At the r²SCAN level, Ca₂NiAg (space group Amm2, orthorhombic) shows a ⟨q_Bader⟩(Ca) of 1.32 e, a ⟨q_Bader⟩(Ni) of -1.29 e and a ⟨q_Bader⟩(Ag) of -1.34 e.
According to r²SCAN, SrZnP₂ (space group Pnma, orthorhombic) has a ⟨q_Bader⟩(Sr) of 1.43 e, a ⟨q_Bader⟩(Zn) of 0.58 e and a ⟨q_Bader⟩(P) of -1.01 e.
At the r²SCAN level, langbeinite-type Cs₂Ca₂Be₃F₁₂ shows a ⟨q_Bader⟩(Cs) of 0.94 e, a ⟨q_Bader⟩(Ca) of 1.71 e, a ⟨q_Bader⟩(Be) of 1.78 e and a ⟨q_Bader⟩(F) of -0.89 e.
According to r²SCAN, Pd₂₅Ge₉ (space group P3̄, trigonal) has a ⟨q_Bader⟩(Pd) of -0.18 e and a ⟨q_Bader⟩(Ge) of 0.50 e.
At the r²SCAN level, InRh5S8 (space group F-43m) shows a ⟨q_Bader⟩(In) of 1.27 e, a ⟨q_Bader⟩(Rh) of 0.58 e and a ⟨q_Bader⟩(S) of -0.52 e.
According to r²SCAN, Zn₅GaAl₂ (space group Pbam, orthorhombic) has a ⟨q_Bader⟩(Zn) of -0.21 e, a ⟨q_Bader⟩(Ga) of -0.44 e and a ⟨q_Bader⟩(Al) of 0.75 e.
At the r²SCAN level, SrIrCuSi2 (space group I-4m2) shows a ⟨q_Bader⟩(Sr) of 1.37 e, a ⟨q_Bader⟩(Ir) of -1.71 e, a ⟨q_Bader⟩(Cu) of -0.11 e and a ⟨q_Bader⟩(Si) of 0.23 e.
According to r²SCAN, CrMn₂AsN (space group I4̄2m, tetragonal) has a ⟨q_Bader⟩(Cr) of 1.04 e, a ⟨q_Bader⟩(Mn) of 0.98 e, a ⟨q_Bader⟩(As) of -1.27 e and a ⟨q_Bader⟩(N) of -1.73 e.
According to r²SCAN, Zr₅Si₄ (space group P6₃/mcm, hexagonal) has a ⟨q_Bader⟩(Zr) of 1.27 e and a ⟨q_Bader⟩(Si) of -1.58 e.
According to r²SCAN, La2Sc3In4 (space group P21/c) has a ⟨q_Bader⟩(La) of 1.34 e, a ⟨q_Bader⟩(Sc) of 1.42 e and a ⟨q_Bader⟩(In) of -1.74 e.
According to r²SCAN, La₆CoRhIr₂ (space group R3, rhombohedral) has a ⟨q_Bader⟩(La) of 1.15 e, a ⟨q_Bader⟩(Co) of -1.40 e, a ⟨q_Bader⟩(Rh) of -1.61 e and a ⟨q_Bader⟩(Ir) of -1.93 e.
At the r2SCAN+rVV10 level, CaSe (space group P6₃/mmc, hexagonal) shows a ⟨q_Bader⟩(Ca) of 1.49 e and a ⟨q_Bader⟩(Se) of -1.49 e.
According to r2SCAN+U, Co₅(P₂O₇)₄ (space group P1̄, triclinic) has a ⟨q_Bader⟩(Co) of 1.83 e, a ⟨q_Bader⟩(P) of 3.88 e and a ⟨q_Bader⟩(O) of -1.44 e.
At the r2SCAN+rVV10 level, C₄H₆CuO₆ (space group P2₁/c, monoclinic) shows a ⟨q_Bader⟩(Cu) of 1.28 e, a ⟨q_Bader⟩(H) of 0.28 e, a ⟨q_Bader⟩(C) of 1.08 e and a ⟨q_Bader⟩(O) of -1.22 e.
At the r2SCAN+U+rVV10 level, beta-K2SO4-type Rb₂CoCl₄ shows a ⟨q_Bader⟩(Rb) of 0.88 e, a ⟨q_Bader⟩(Co) of 1.19 e and a ⟨q_Bader⟩(Cl) of -0.74 e.
According to r²SCAN, LiAlAs₂O₇ (space group C2, monoclinic) has a ⟨q_Bader⟩(Li) of 0.92 e, a ⟨q_Bader⟩(Al) of 2.62 e, a ⟨q_Bader⟩(As) of 2.90 e and a ⟨q_Bader⟩(O) of -1.33 e.
At the r²SCAN level, Hf₄PdCuP₂ (space group Pm, monoclinic) shows a ⟨q_Bader⟩(Hf) of 1.54 e, a ⟨q_Bader⟩(Pd) of -1.64 e, a ⟨q_Bader⟩(Cu) of -1.24 e and a ⟨q_Bader⟩(P) of -1.64 e.
According to r²SCAN, Mg₃NF₃ (space group Pm3̄m, cubic) has a ⟨q_Bader⟩(Mg) of 1.75 e, a ⟨q_Bader⟩(N) of -2.40 e and a ⟨q_Bader⟩(F) of -0.94 e.
According to r2SCAN+U+rVV10, RbCuMoCl6 (space group C2) has a ⟨q_Bader⟩(Rb) of 0.89 e, a ⟨q_Bader⟩(Cu) of 1.03 e, a ⟨q_Bader⟩(Mo) of 1.77 e and a ⟨q_Bader⟩(Cl) of -0.61 e.
According to r²SCAN, SrScCu₂ (space group P4/mmm, tetragonal) has a ⟨q_Bader⟩(Sr) of 1.19 e, a ⟨q_Bader⟩(Sc) of 1.48 e and a ⟨q_Bader⟩(Cu) of -1.34 e.
According to r²SCAN, LaCo₅Ge₃ (space group Cmcm, orthorhombic) has a ⟨q_Bader⟩(La) of 1.59 e, a ⟨q_Bader⟩(Co) of -0.09 e and a ⟨q_Bader⟩(Ge) of -0.38 e.
At the r²SCAN level, Sc2Ge2O7 (space group Fd-3m) shows a ⟨q_Bader⟩(Sc) of 2.15 e, a ⟨q_Bader⟩(Ge) of 2.58 e and a ⟨q_Bader⟩(O) of -1.35 e.
At the r²SCAN level, FeIr₅ (space group Cmmm, orthorhombic) shows a ⟨q_Bader⟩(Fe) of 0.88 e and a ⟨q_Bader⟩(Ir) of -0.18 e.
At the r2SCAN+rVV10 level, CsAs2Se4 (space group P-1) shows a ⟨q_Bader⟩(Cs) of 0.78 e, a ⟨q_Bader⟩(As) of 0.59 e and a ⟨q_Bader⟩(Se) of -0.49 e.